First-principles data

Ge5Si (space group P3m1), +1.6% axial strain in the [0001] direction by HSE06 hybrid DFT => calculated band-gap energy 0.89 eV
Al4Si (space group I4/m) by DFT-LDA => electronic DOS in a window of about ±0.2 eV centered on the Fermi energy 0.392 states/eV per atom
Y2Ni2In (space group Immm) by GGA-PBEsol => electronic DOS in a window of about ±0.2 eV centered on the Fermi energy 0.737 states/eV per atom
delta-Pd2Al3 (space group P-3m1) by r2SCAN meta-GGA => volume per atom 15.9 Å³ per atom
ordered Ta0.5Nb0.5PtPd4 (space group C2/m), +3% axial strain in the [100] direction by r2SCAN meta-GGA => volume per atom 15.4 Å³ per atom
ordered CuS0.5Te0.5 (space group I-42d) by GGA-PBEsol => volume per atom 20.2 Å³ per atom
Rb2NaHgF6 (space group Fm-3m), at the lattice parameters of Rb2NaZnF6 by HSE06 hybrid DFT => wavenumber of the lowest-lying optical phonon at the Brillouin zone centre (negative if imaginary) -588.9 cm-1
spinel cadmium indate, +1% axial strain in the [001] direction by r²SCAN+D4 => E(ε) − E(0) 0.368 meV atom⁻¹, σ (uniaxial, tension positive) 0.868 GPa